According to DFT-PBEsol, rock salt zirconium(III) nitride has a highest phonon frequency at q = 0 for the cell used in the calculation of 504.7 cm^-1, an isotropic Poisson ratio (VRH) of 0.256, a longitudinal wave speed c_L in a polycrystal of 8.059 km/s, a S-wave velocity of the polycrystalline material of 4.614 km/s and an elastic Debye temperature θ_D of 670.2 K. In experiments on it, the Poisson's ratio is 0.25 and the Debye temperature is 515 K (B1, calorimetric, computed per mole of metal atoms, not per mole of all atoms, low-temperature specific heat). According to MACE-MPA-0 (machine-learned potential), TaNbCo6Al4 (space group I4/mmm) (-0.75% (001) biaxial strain) has a lowest zone-centre optic mode frequency (negative when imaginary) of 93.00 cm^-1.